Calculated properties

We ran r2SCAN+rVV10 on a surface Co atom (bonded to 9 Co, and to F of the adsorbate; 0.1 Å above the adsorbate-free surface's top heavy atom; one of 3 alike) beside adsorbed atomic F on clean (0001) surface of cobalt (coverage 1.19 per nm²) and found that its shortest Co–Co bond length is 2.42 Å, its largest bond length d(Co–Co) is 2.56 Å and its substrate–adsorbate bond distance d(Co–F) is 2.02 Å.